DFT results

Cd3Hg3Se2S4 (space group Cm); OFR2 (remark: doubtful: it includes the strain energy of another functional's geometry); formation enthalpy: -0.45 eV per atom
ordered Mg0.75Cd0.25Se (space group Cm); DFT-PBEsol; mean atomic volume: 26.7 Å³ per atom
Na2MnSnSe4 (space group I-4); DFT-HSE06 (remark: doubtful: it relaxed to a cell whose proportions differ from the given one's by over 8%); mean atomic volume: 29.9 Å³ per atom
Ag3Cd (space group Pm-3m); MS2; formation enthalpy: -0.07 eV per atom